DFT results

When Fe5Pt3Ni4 (Pm) (+2.4% biaxial strain in the (001) plane, other dimensions held) is calculated with EAM (force field), the strain energy is 16.06 meV atom⁻¹ and the mean biaxial stress (tension positive) is 8.574 GPa.
We ran PBE on an isolated sheet of MoTe2 (+1.5% biaxial strain in its plane) and found that its mean nearest-neighbour (NN) spacing is 2.755 angstrom, its height difference Δz between the highest and lowest atoms is 4.102 angstrom, its shortest Mo–neighbor distance in the first coordination shell is 2.710 angstrom and its largest Mo–ligand distance in the first coordination shell is 2.928 angstrom.